Simulation summary

formula  system  method  remark  result
dissociation of adsorbed cyclopentadienylaluminium dichloride into adsorbed AlCl₂ and adsorbed cyclopentadienyl on the (110) surface of Al/Ru-terminated RuAl  -  optB88-vdW//rev-vdW-DF2  the same calculation in rev-vdW-DF2 missed its lab check; an adsorbate's ring lies on the surface, and has nearly left its metal  activation energy (E$_a$) relative to the adsorbed reactant state 0.48 eV
Rh(CH$_2$CHCH$_2$)(CO)$_2$* → Rh(CO)$_2$* + CH$_2$CHCH$_2$* on CO/Rh(211) (CO precoverage = 7.5 nm⁻²)  1.07 nm² surface supercell  rev-vdW-DF2  this method missed its lab check on clean surfaces' barriers; the layer rearranges into a higher form than its reference, and a lower one may exist  activation energy (E$_a$) relative to the adsorbed reactant state 0.79 eV; energy of the activated complex relative to the reactant in the gas phase -1.89 eV
reaction Al(dmap)Cl* → AlCl* + dmap* on Al/Cu-terminated θ-CuAl2(101)  dmap: 1-dimethylamino-2-propoxide  rev-vdW-DF2  this method missed its lab check  activation energy (E$_a$) relative to the adsorbed reactant state 1.34 eV
cleavage of SiH$_2$I$_2$* into SiH$_2$I* + I* on a CoSi$_2$(111) slab terminated by Si and pre-covered by 1.8 PF$_3$ per nm²  1.12 nm² surface supercell  r²SCAN+rVV10//rev-vdW-DF2  the same calculation in rev-vdW-DF2 missed its lab check on clean surfaces' barriers  activation energy (E$_a$) relative to the adsorbed reactant state 0.60 eV; reverse barrier height, E$_b$,rev, from products at infinite separation on the surface 2.02 eV; TS energy shift, covered minus clean surface, gas-referenced 0.23 eV
reaction NiI* → Ni* + I* on Ni/Si-terminated NiSi(010) (axes b < a < c)  -  optB88-vdW//rev-vdW-DF2  the same calculation in rev-vdW-DF2 missed its lab check  activation energy (E$_a$) relative to the adsorbed reactant state 0.26 eV
reaction Ru(CH2CHCH2)2(cod)* → Ru(CH2CHCH2)(CH2CHCH)(cod)* + H* on Ru(0001) precovered with 7.5 NH per nm²  1.59 nm² cell, cod: 1,5-cyclooctadiene  optB88-vdW//rev-vdW-DF2  the same calculation in rev-vdW-DF2 missed its lab check on clean surfaces' barriers; the layer has a lower arrangement that the search missed  activation energy (E$_a$) relative to the adsorbed reactant state 0.45 eV
Al(CH$_3$CH(CH$_2$)CH$_3$)(CH$_2$CHCH$_2$)* → Al(CH$_3$CH(CH$_2$)CH$_3$)* + CH$_2$CHCH$_2$* on the Al-terminated Ni$_2$Al$_3$(10-11) surface  -  RPBE//rev-vdW-DF2  the saddle has no imaginary mode on a rigid slab; the barrier may be too low, as DFT didn't follow the whole path  activation energy (E$_a$) relative to the adsorbed reactant state 0.02 eV
the reaction Pt(CH3)2(CO)2* → Pt(CH3)(CO)2* + CH3* on Si-terminated PtSi(011) (axes b < a < c) precovered with 17.7 Pt per nm²  1.58 nm² cell  r²SCAN+rVV10//rev-vdW-DF2  the same calculation in rev-vdW-DF2 missed its lab check on clean surfaces' barriers; an adsorbed state may be short-lived; it may split as it lands  activation energy (E$_a$) relative to the adsorbed reactant state 0.47 eV